DFT results

Task: estimate the r²SCAN result for the monoclinic TaW2Si6 (100) surface [C2/m] (slab thickness = 7.9 Å).
Answer: surface energy σ 2.38 J m-2

Q: What does HSE06@PBE give for a freestanding sheet of orthorhombic SnGeSe2 [Pmc2_1] (2-layer-thick film) (remark: doubtful)?
A: The VBM depth below vacuum is 5.03 eV.